DFT results

Crystal & Symmetry & Case & experiment & Method & Remark & Result \\
\hline
CaLaGa3OS6 & P21 & - & - & r2SCAN meta-GGA & signs depend on the cell's orientation & second-harmonic coefficient (d14) 4.52 pm/V; second-harmonic coefficient (d23) 0.95 pm/V; second-harmonic coefficient (d16) 0.36 pm/V; second-harmonic coefficient (d22) -0.24 pm/V \\
Hg$_3$SeS$_2$ & Cmc2$_1$ & conduction-band electrons & - & r²SCAN+SOC & The undoped crystal's own electrons and holes change the coefficient by 10 μV/K or more up to 10¹⁸ per cm³ at 300 K, up to 10¹⁹ at 600 K and up to 10¹⁹ at 900 K, and the second set's often at heavier doping and lower temperature too. Those values hang on the gap, and on giving electrons and holes the same relaxation time. r2SCAN can close a real gap. HSE06 gives these bands a gap of 0.23 eV & Seebeck coefficient at 900 K (doping 1e+18 per cm³) -60 μV/K; Seebeck coefficient at 900 K (doping 1e+19 per cm³) -74 μV/K \\
KLa2TaO6 & C2/m & at 600 K & - & r2SCAN meta-GGA & - & lattice thermal conductivity within one 100 nm grain (a) 1.9 W/(m K); lattice thermal conductivity within one 100 nm grain (b) 2.1 W/(m K); lattice thermal conductivity within one 100 nm grain (c) 1.5 W/(m K) \\
Na$_2$HPO$_3$·5H$_2$O & Pmn2$_1$ & - & refractive index = 1.443 (at 589 nm, 298 K) & r2SCAN meta-GGA & - & refractive indices for light polarised (along a) 1.459; refractive indices for light polarised (along b) 1.473; refractive indices for light polarised (along c) 1.456 \\